Simulation summary

compound & symmetry & system & method & remark & result \\
\hline
bixbyite indium sesquioxide & - & titanium–vacancy complex (Ti$_{In}$–V$_{In}$), charge -1, spin 1/2, on the In site with 6 O at a mean 2.18 Å and the In site with 6 O at a mean 2.19 Å, about C1 symmetry, nucleus: In with 6 O at 2.13 to 2.23 Å, 4.7 Å from the atom with the most spin & DD-PBE0 on HSE06 geometries & this charge is never the stable one & net spin on the atom (in its Voronoi cell) 0.000 electrons \\
β-silicon nitride & P6$_{3}$/m, #176 & phosphorus–oxygen complex (P$_{Si}$–O$_{i}$), charge 0, spin 1/2, about Cs symmetry, nucleus: Si with 4 N at 1.73 to 1.74 Å, 3.35 Å from the atom with the most spin, mean of 2 alike & HSE06 & - & net spin on the atom (in its Voronoi cell) 0.000 electrons; net d spin on the atom (in its PAW sphere) 0.001 electrons \\
diamond cubic Si & Fd-3m & As on Si's site next to Pt on Si's site, charge 0, spin 1/2, about Cs symmetry, nucleus: Si with 1 Pt at 2.33 Å and 3 Si at 2.33 to 2.40 Å, 2.33 Å from the atom with the most spin, mean of 2 alike & HSE06 & - & net spin on the atom (in its Voronoi cell) 0.156 electrons; net s spin on the atom (in its PAW sphere) 0.011 electrons; net p spin on the atom (in its PAW sphere) 0.052 electrons; net d spin on the atom (in its PAW sphere) 0.002 electrons \\
4H-SiC & P63mc & interstitial W, 4H polytype, charge +1, spin 1/2, about C3v symmetry, nucleus: Si with 4 C at 1.88 to 1.89 Å, 3.67 Å from the atom with the most spin, mean of 3 alike & PBEsol on HSE06 geometries & - & net spin on the atom (in its Voronoi cell) 0.006 electrons \\
zinc blende gallium(III) arsenide & - & nitrogen–vacancy complex (N$_{As}$–V$_{Ga}$), charge -2, spin 1/2, about C1 symmetry, nucleus: Ga with 4 As at 2.47 to 2.50 Å, 5.77 Å from the atom with the most spin & HSE06 & - & net spin on the atom (in its Voronoi cell) 0.037 electrons; net s spin on the atom (in its PAW sphere) 0.003 electrons; net p spin on the atom (in its PAW sphere) 0.023 electrons; net d spin on the atom (in its PAW sphere) 0.005 electrons \\
zinc-blende SiGe & F-43m & interstitial Cu, an ordered alloy, charge 0, spin 1/2, about Td symmetry, nucleus: Si with 4 Ge at 2.41 to 2.44 Å and 1 Cu at 2.45 Å, 2.45 Å from the atom with the most spin, mean of 4 alike & PBEsol on HSE06 geometries & probably depends on the cell's size & net spin on the atom (in its Voronoi cell) 0.019 electrons \\
HfO2 & Pca21 & interstitial H, charge 0, spin 1/2, about C1 symmetry, nucleus: Hf with 7 O at 2.05 to 2.22 Å, 4.6 Å from the atom with the most spin & r²SCAN on HSE06 geometries & this charge is never the stable one; the electron may be partly the host's own & net spin on the atom (in its Voronoi cell) 0.016 electrons \\
alpha-quartz SiO2 & P3221 & Al on Si's site next to interstitial F, charge +1, spin 1/2, about C1 symmetry, nucleus: Si with 4 O at 1.59 to 1.66 Å, 1.66 Å from the atom with the most spin & HSE06 & a lower, rearranged state exists; HSE06, which gave the structure, may spread the hole too far & net spin on the atom (in its Voronoi cell) -0.013 electrons; net s spin on the atom (in its PAW sphere) -0.003 electrons; net p spin on the atom (in its PAW sphere) -0.008 electrons; net d spin on the atom (in its PAW sphere) -0.004 electrons \\
hafnium orthosilicate (HfSiO$_{4}$) & I4$_{1}$/amd, #141 & nitrogen–hydrogen complex (N$_{O}$–H$_{i}$), charge +1, spin 1/2, about C1 symmetry, nucleus: Hf with 7 O at 2.04 to 2.30 Å, 1 N at 2.23 Å and 1 H at 2.55 Å, 2.23 Å from the atom with the most spin & PBEsol on HSE06 geometries & this charge is never the stable one & net spin on the atom (in its Voronoi cell) -0.008 electrons \\
wurtzite GaN & P63mc & Fe on Ga's site next to a vacancy of Ga, charge -3, spin 5/2, about C1 symmetry, nucleus: Fe with 4 N at 1.83 to 2.03 Å, part of the defect and with the most spin & DD-PBE0 on HSE06 geometries & - & net spin on the atom (in its Voronoi cell) 3.999 electrons \\
monoclinic ZrO2 & P21/c & La on Zr's site, charge +1, spin 1, about C1 symmetry, nucleus: La with 7 O at 2.32 to 2.42 Å, part of the defect, 2.35 Å from the atom with the most spin & DD-PBE0 on HSE06 geometries & a lower, rearranged state exists & net spin on the atom (in its Voronoi cell) 0.037 electrons \\
zirconium orthosilicate (ZrSiO$_{4}$) & I4$_{1}$/amd, #141 & nitrogen dopant on an oxygen site (N$_{O}$), charge 0, spin 1/2, about Cs symmetry, nucleus: Si with 3 O at 1.62 Å and 1 N at 1.71 Å, 1.71 Å from the atom with the most spin & r²SCAN on HSE06 geometries & - & net spin on the atom (in its Voronoi cell) 0.010 electrons \\
zinc-blende GaP & F-43m & vacancy of Ga next to a vacancy of P, charge -3, spin 1/2, about Cs symmetry, nucleus: Ga with 4 P at 2.35 to 2.37 Å, 3.95 Å from the atom with the most spin, mean of 2 alike & r²SCAN on HSE06 geometries & - & net spin on the atom (in its Voronoi cell) 0.025 electrons \\
disilicon dinitride oxide (Si$_{2}$N$_{2}$O) & Cmc2$_{1}$, #36 & tin dopant on a silicon site (Sn$_{Si}$), charge -1, spin 1/2, about C1 symmetry, nucleus: Si with 1 O at 1.64 Å and 3 N at 1.66 to 1.72 Å, 3.09 Å from the atom with the most spin & HSE06 & this charge is never the stable one & net spin on the atom (in its Voronoi cell) 0.006 electrons; net s spin on the atom (in its PAW sphere) -0.001 electrons; net p spin on the atom (in its PAW sphere) 0.001 electrons; net d spin on the atom (in its PAW sphere) 0.003 electrons \\
hexagonal lanthanum(III) oxide & P$\bar{3}$m1, #164 & oxygen divacancy (V$_{O}$–V$_{O}$), charge -3, spin 3/2, on the O site with 4 La at a mean 2.39 Å and the O site with 4 La at a mean 2.39 Å, about C2h symmetry, nucleus: La with 6 O at 2.37 to 2.84 Å, 3.72 Å from the atom with the most spin, mean of 4 alike & r²SCAN on HSE06 geometries & the ground state is unsure & net spin on the atom (in its Voronoi cell) 0.166 electrons \\